Calculated properties

K₂Si₂O₅ (dipotassium disilicate) (Cc) | r2SCANh | E_form: -2.75 eV per atom; vs observed: formation enthalpy -2508.7 kJ/mol (monoclinic, 298 K)
AlC₃Ta₄ MAX phase | r2SCAN+rVV10 | E_form: -0.68 eV per atom
MoPt2-type Pt₂V (Immm) | HSE06 (remark: in its own antiferromagnetic order) | total magnetic moment per atom: 0.00 μ_B/atom
α-titanium (P6₃/mmc) | r2SCAN0 | Debye temperature (ΘD): 554 K; vs observed: Debye temperature 425 K (calorimetric, low-temperature specific heat)